Formula; Case; Method; Remark; C_Q (e²qQ/h) of ⁷¹Ga [MHz]
InGaZnO4 (amorphous); Ga atom (bonded to 4 O at 1.79 to 1.94 Å), defect-free, quenched sample 5; LAK on r2SCAN geometries; "such values missed their lab check; a learned potential made the glass"; 25.0